Q: What does rev-vdW-DF2//r²SCAN+rVV10 give for bis(ethylbenzene)molybdenum adsorbed on clean amorphous HfO2 (surface cell area 1.19 nm²) (remark: this method missed its lab check on desorption; crowded by its periodic images; one patch of a glass that a learned potential made)?
A: The molecular adsorption energy, E(surface + molecule) − E(surface) − E(molecule) is -1.29 eV.

Q: What does optB88-vdW//r²SCAN+rVV10 give for the reaction HfCl4 → HfCl3* + Cl* (opening one of the surface's Si-O bonds) on OCH3-functionalized α-cristobalite SiO2(101) (4.9 groups nm⁻²) (surface cell area 1.63 nm²) (remark: r2SCAN+rVV10 missed its lab check on barriers; a higher saddle may lie on the way)?
A: The activation barrier from the adsorbed state is 1.73 eV and the ΔE_TS (vs. separated reactants) is 0.69 eV.

Q: What does transition-state theory on optB88-vdW//r²SCAN+rVV10 give for WF6 adsorbed on a full inhibitor layer of aniline (bound by aniline → C6H6N* + ½ H2; 2.7 per nm²), less one molecule per cell, on clean W(110) (surface cell area 1.48 nm²) (remark: not checked against measurements; with estimated vibrations)?
A: The Arrhenius desorption activation energy of the intact molecule at 400 °C is 2.97 eV, the log10 of the molecular desorption rate constant in s⁻¹ at 250 °C is -11.0, the log10 of the molecular desorption rate constant in s⁻¹ at 400 °C is -4.6 and the log10 of the molecular desorption rate constant in s⁻¹ at 550 °C is -0.5.

Task: estimate the transition-state theory on optB88-vdW//r²SCAN+rVV10 result for the reaction [C8H17O3P]H* + RuO4 → [C8H17O3P]RuO3(OH)* at a full inhibitor layer of octylphosphonic acid (bound by OctPO3H2 → PC8H18O3* + ½ H2; 5.4 per nm²), less one molecule per cell, on bare Cu(111) (1.48 nm² cell, gas at 10 Pa) (remark: not checked against measurements; from a constrained structure, not a true saddle; the rate leaves out the wait in a deeper state, so may be far too fast; the reference layer relaxed to a lower form; the top may be a constrained point on the way into the layer; with estimated vibrations).
Answer: Arrhenius activation energy for reaction from the adsorbed state (250 °C) 0.47 eV, log10(k/s⁻¹) from the adsorbed state at 250 °C 7.5, log10 of the reverse rate constant in s⁻¹ at 250 °C -2.4 and log10 of the reactive sticking coefficient at 250 °C -3.5

Q: What does transition-state theory on rev-vdW-DF2//r²SCAN+rVV10 give for the reaction MoO2(acac)2 → C10H13MoO6* + H* (by C-H scission, on the surface's metal atoms; MoO2(acac)2 = bis(acetylacetonato)dioxomolybdenum) at a full inhibitor layer of butanethiol (bound by BuSH → C4H9S* + ½ H2; 5.6 per nm²) on clean TiN(100) (at a gas pressure of 10 Pa, in a 1.78 nm² simulation cell) (remark: not checked against measurements; from a constrained structure, not a true saddle; its electronic state is in doubt; the final products' energy is unknown; the reference layer relaxed to a lower form; with estimated vibrations)?
A: The log10 of the net turnover frequency in s⁻¹ at 150 °C, neglecting competing reactions is -49.6, the log10 of the net turnover frequency in s⁻¹ at 250 °C, neglecting competing reactions is -41.2 and the log10 of the net turnover frequency in s⁻¹ at 350 °C, neglecting competing reactions is -35.5.